Simulation summary

[mBEEF] AgPt2Hf (space group P4/mmm): heat of formation = -0.82 eV per atom
[PBEsol+D3] HgZn5S5Se (space group P3m1) (remark: doubtful: it includes the strain energy of another functional's geometry): heat of formation = -0.77 eV per atom
[optB88-vdW] TaRh2 (space group Cmmm): heat of formation = -0.59 eV per atom
[DFT (LDA)] V2HfC (space group Cmmm): heat of formation = -0.37 eV per atom